{"formula": "BiInO4", "sg": "Cmmm", "case": "interstitial H", "xc": "r2SCAN meta-GGA", "E_bind (single H interstitial) [eV]": 1.58, "excess volume of the cell with one added H atom over the pristine cell [Å^3]": 6.9, "change in total magnetic moment of the cell on adding one H atom [μB]": 0.00}
{"formula": "ScPd7Ge2", "sg": "I4/mmm", "case": "hydrogen interstitial", "xc": "r2SCAN meta-GGA", "E_bind (single H interstitial) [eV]": -0.07, "excess volume of the cell with one added H atom over the pristine cell [Å^3]": 1.7, "change in total magnetic moment of the cell on adding one H atom [μB]": 0.00}
{"formula": "CuAl8", "sg": "I4/mmm", "case": "interstitial H", "xc": "r2SCAN meta-GGA", "E_bind (single H interstitial) [eV]": -0.71, "excess volume of the cell with one added H atom over the pristine cell [Å^3]": 3.3, "change in total magnetic moment of the cell on adding one H atom [μB]": 0.00}
{"formula": "Pd3Sn4", "sg": "C2/m", "case": "hydrogen interstitial", "xc": "r2SCAN meta-GGA", "E_bind (single H interstitial) [eV]": -0.63, "excess volume of the cell with one added H atom over the pristine cell [Å^3]": 7.5, "change in total magnetic moment of the cell on adding one H atom [μB]": 0.00}
{"formula": "Mn4Ni15Ga", "sg": "P4/mmm", "case": "hydrogen interstitial", "xc": "r2SCAN meta-GGA", "E_bind (single H interstitial) [eV]": 0.15, "excess volume of the cell with one added H atom over the pristine cell [Å^3]": 2.2, "change in total magnetic moment of the cell on adding one H atom [μB]": -0.40, "total moment difference M_tot(host) − M_tot(host + one H atom) [μB]": 0.40}
{"formula": "D03 LaMg3", "case": "hydrogen interstitial", "xc": "r2SCAN meta-GGA", "remark": "in a cell of 8 atoms", "E_bind (single H interstitial) [eV]": 0.29, "excess volume of the cell with one added H atom over the pristine cell [Å^3]": -0.8}
{"formula": "Mg2B", "sg": "P-3m1", "case": "hydrogen interstitial", "xc": "r2SCAN meta-GGA", "E_bind (single H interstitial) [eV]": -0.14, "excess volume of the cell with one added H atom over the pristine cell [Å^3]": 2.4, "change in total magnetic moment of the cell on adding one H atom [μB]": 0.00}
{"formula": "Y3Ni2Ga9", "sg": "Immm", "case": "hydrogen interstitial", "xc": "r2SCAN meta-GGA", "E_bind (single H interstitial) [eV]": 0.13, "excess volume of the cell with one added H atom over the pristine cell [Å^3]": 4.2, "change in total magnetic moment of the cell on adding one H atom [μB]": 0.00}
{"formula": "Pd6CuSn2", "sg": "P42/mnm", "case": "interstitial H", "xc": "r2SCAN meta-GGA", "E_bind (single H interstitial) [eV]": -0.09, "excess volume of the cell with one added H atom over the pristine cell [Å^3]": 3.7, "change in total magnetic moment of the cell on adding one H atom [μB]": 0.00}
{"formula": "alpha-MgPd3", "sg": "I4/mmm", "case": "interstitial H", "xc": "r2SCAN meta-GGA", "E_bind (single H interstitial) [eV]": 0.43, "excess volume of the cell with one added H atom over the pristine cell [Å^3]": 2.7, "change in total magnetic moment of the cell on adding one H atom [μB]": 0.00}
{"formula": "Fe7InN2", "sg": "Fm-3m", "case": "hydrogen interstitial", "xc": "r2SCAN meta-GGA", "E_bind (single H interstitial) [eV]": -0.51, "excess volume of the cell with one added H atom over the pristine cell [Å^3]": 0.6}
{"formula": "rock salt ScBi", "case": "hydrogen interstitial", "xc": "r²SCAN+rVV10", "E_bind (single H interstitial) [eV]": -0.90, "excess volume of the cell with one added H atom over the pristine cell [Å^3]": 1.3, "change in total magnetic moment of the cell on adding one H atom [μB]": 0.00}
{"formula": "La2Ni2Zn", "sg": "Immm", "case": "hydrogen interstitial", "xc": "BEEF-vdW", "E_bind (single H interstitial) [eV]": 0.31, "excess volume of the cell with one added H atom over the pristine cell [Å^3]": 4.7, "change in total magnetic moment of the cell on adding one H atom [μB]": 0.00}
{"formula": "TaW7", "sg": "Im-3m", "case": "interstitial H", "xc": "r2SCAN meta-GGA", "E_bind (single H interstitial) [eV]": -0.65, "excess volume of the cell with one added H atom over the pristine cell [Å^3]": 3.1, "change in total magnetic moment of the cell on adding one H atom [μB]": 0.00}
{"formula": "HfNbC", "sg": "Pmn21", "case": "interstitial H", "xc": "r2SCAN meta-GGA", "E_bind (single H interstitial) [eV]": 0.56, "excess volume of the cell with one added H atom over the pristine cell [Å^3]": -0.5, "change in total magnetic moment of the cell on adding one H atom [μB]": 0.00}
{"formula": "NaMg4P3", "sg": "R-3m", "case": "hydrogen interstitial", "xc": "r2SCAN meta-GGA", "remark": "in a cell of 24 atoms, may include the filling of a band", "E_bind (single H interstitial) [eV]": -1.48}
{"formula": "La3Ni2Cu3", "sg": "Cmcm", "case": "interstitial H", "xc": "r2SCAN meta-GGA", "E_bind (single H interstitial) [eV]": 0.61, "excess volume of the cell with one added H atom over the pristine cell [Å^3]": 0.4, "change in total magnetic moment of the cell on adding one H atom [μB]": 0.00}
{"formula": "Sc3GaN", "sg": "Pm-3m", "case": "hydrogen interstitial", "xc": "r2SCAN meta-GGA", "E_bind (single H interstitial) [eV]": -0.22, "excess volume of the cell with one added H atom over the pristine cell [Å^3]": 0.9, "change in total magnetic moment of the cell on adding one H atom [μB]": 0.00}
{"formula": "Y12Ni6Ge", "sg": "Im-3", "case": "hydrogen interstitial", "xc": "r2SCAN meta-GGA", "E_bind (single H interstitial) [eV]": 0.93, "excess volume of the cell with one added H atom over the pristine cell [Å^3]": -1.7, "change in total magnetic moment of the cell on adding one H atom [μB]": -2.97}
{"formula": "Sc2ZnN", "sg": "Cmcm", "case": "hydrogen interstitial", "xc": "r2SCAN meta-GGA", "E_bind (single H interstitial) [eV]": 0.79, "excess volume of the cell with one added H atom over the pristine cell [Å^3]": 1.7, "change in total magnetic moment of the cell on adding one H atom [μB]": 0.00}
{"formula": "IrGe", "sg": "Pnma", "case": "hydrogen interstitial", "xc": "r2SCAN meta-GGA", "E_bind (single H interstitial) [eV]": -0.48, "excess volume of the cell with one added H atom over the pristine cell [Å^3]": 3.5, "change in total magnetic moment of the cell on adding one H atom [μB]": 0.00}
{"formula": "Tb2NiAs2", "sg": "P6_3/mmc", "case": "hydrogen interstitial", "xc": "r2SCAN meta-GGA", "remark": "4f moments left out", "E_bind (single H interstitial) [eV]": 0.02, "excess volume of the cell with one added H atom over the pristine cell [Å^3]": 1.8, "change in total magnetic moment of the cell on adding one H atom [μB]": 0.00}
{"formula": "VMoC", "sg": "P3m1", "case": "hydrogen interstitial", "xc": "r2SCAN meta-GGA", "E_bind (single H interstitial) [eV]": 0.13, "excess volume of the cell with one added H atom over the pristine cell [Å^3]": 2.5, "change in total magnetic moment of the cell on adding one H atom [μB]": 0.00}
{"formula": "ScNbP", "sg": "Pnma", "case": "interstitial H", "xc": "r2SCAN meta-GGA", "E_bind (single H interstitial) [eV]": 0.77, "excess volume of the cell with one added H atom over the pristine cell [Å^3]": 1.9, "change in total magnetic moment of the cell on adding one H atom [μB]": 0.00}
{"formula": "NdPdSn", "sg": "P-62m", "case": "hydrogen interstitial", "xc": "BEEF-vdW", "remark": "4f moments left out", "E_bind (single H interstitial) [eV]": 0.20, "excess volume of the cell with one added H atom over the pristine cell [Å^3]": 2.7, "change in total magnetic moment of the cell on adding one H atom [μB]": 0.00}
{"formula": "Gd3Y5O12", "sg": "P1", "case": "hydrogen interstitial", "xc": "r2SCAN meta-GGA", "E_bind (single H interstitial) [eV]": -2.00, "excess volume of the cell with one added H atom over the pristine cell [Å^3]": 4.9, "change in total magnetic moment of the cell on adding one H atom [μB]": -1}
{"formula": "Gd5Te7", "sg": "C2/m", "case": "hydrogen interstitial", "xc": "r2SCAN meta-GGA", "E_bind (single H interstitial) [eV]": 0.05, "excess volume of the cell with one added H atom over the pristine cell [Å^3]": 5.6, "change in total magnetic moment of the cell on adding one H atom [μB]": 0.06}
{"formula": "rock salt SrTe", "case": "hydrogen interstitial", "xc": "r2SCAN meta-GGA", "E_bind (single H interstitial) [eV]": -1.75, "excess volume of the cell with one added H atom over the pristine cell [Å^3]": 1.6, "change in total magnetic moment of the cell on adding one H atom [μB]": 0.99}
{"formula": "Zr3O", "sg": "R32", "case": "hydrogen interstitial", "xc": "r2SCAN meta-GGA", "E_bind (single H interstitial) [eV]": 0.58, "excess volume of the cell with one added H atom over the pristine cell [Å^3]": 0.5, "change in total magnetic moment of the cell on adding one H atom [μB]": 0.00}
{"formula": "V6PdGe", "sg": "Pm-3", "case": "hydrogen interstitial", "xc": "r2SCAN meta-GGA", "E_bind (single H interstitial) [eV]": 0.24, "excess volume of the cell with one added H atom over the pristine cell [Å^3]": 3.0, "change in total magnetic moment of the cell on adding one H atom [μB]": 0.96}
{"formula": "HgCdTe2", "sg": "P-4m2", "case": "interstitial H", "xc": "r²SCAN+rVV10", "remark": "may include the filling of a band", "E_bind (single H interstitial) [eV]": -1.48}
{"formula": "BaPd4B", "sg": "Pnma", "case": "hydrogen interstitial", "xc": "r2SCAN meta-GGA", "E_bind (single H interstitial) [eV]": 0.12, "excess volume of the cell with one added H atom over the pristine cell [Å^3]": 5.0, "change in total magnetic moment of the cell on adding one H atom [μB]": 0.00}